{"formula": "KTl2MoF6", "sg": "Fm-3m", "xc": "r2SCAN+U", "Curie Weiss temperature [K]": -0.68}
{"formula": "Pd5AuBi", "sg": "P4/mmm", "xc": "r2SCAN meta-GGA", "width of hyperbolic range [eV]": 0.00, "mean interband ε2 from 800 to 2500 nm": 34}
{"formula": "Sc5TiRh6", "sg": "Cmmm", "xc": "r2SCAN meta-GGA", "elastic constant (C11) [GPa]": 226, "elastic constant (C12) [GPa]": 109, "elastic constant (C13) [GPa]": 131, "elastic constant (C22) [GPa]": 224, "elastic constant (C23) [GPa]": 132, "elastic constant (C33) [GPa]": 211}
{"formula": "La2ZnAl3", "sg": "Fmmm", "xc": "r2SCAN meta-GGA", "states at the Fermi level per eV per atom of its element (La 5d)": 1.14, "states at the Fermi level per eV per atom of its element (La 4f)": 0.068, "states at the Fermi level per eV per atom of its element (Zn 3d)": 0.014, "states at the Fermi level per eV per atom of its element (Al 3p)": 0.33}